Formula	System	Method	Remark	C_Q (e²qQ/h) of ⁷¹Ga [MHz]	Asymmetry η_Q of the quadrupole coupling tensor
amorphous InGaZnO4 (cooled at 270 K/ps)	Ga atom (neighbours O at 1.88, 1.95, 1.99 and 1.99 Å; H at 1.68 Å; nearest metal Ga at 2.80 Å; 1.68 Å from the defect) at an O vacancy holding one H (charge -1; as H on metal; the missing O was bonded to 1 In, 1 Ga and 2 Zn; nearest metals Ga at 1.9 Å, In at 2.2 Å, Zn at 2.2 Å, Zn at 2.7 Å and Zn at 3.6 Å)	HSE06 on r2SCAN geometries	such values missed their lab check; a learned potential made the glass; it may ionize in a larger cell; metals trap two of the electrons, and in HSE06 such forms are almost never as stable as charge +1; the sign means little, as η is near 1	-7.9	0.96